Q: What does DFT (LDA) give for V$_{2}$CN [P4/mmm] (-1.6% biaxial strain in the (110) plane)?
A: The D(E) averaged from about 0.2 eV below to about 0.2 eV above E$_{F}$ is 0.592 states/eV per atom, the mean Fermi speed is 4.952 10⁵ m/s, the total energy per atom referenced to zero strain is 11.35 meV/atom and the average in-plane stress (tensile positive) is -14.59 GPa.

Q: What does revPBE+D3(BJ) give for ordered GaSe$_{0.5}$S$_{0.5}$ [P$\bar{6}$m2] (+2% uniaxial strain along [1-100], other dimensions held)?
A: The hole effective mass (harmonic mean over directions) is 0.304 m₀.